Computed values

With PBE+D3(BJ), we obtain for a nanosheet of Na2H6SnO6 in R-3, #148 (2L) an electron affinity of 2.10 eV.
With PBEsol, we obtain for GeSi2N4(010) surface in P2_1/m, #11 (film thickness 7.4 Å) an electron affinity of 4.80 eV.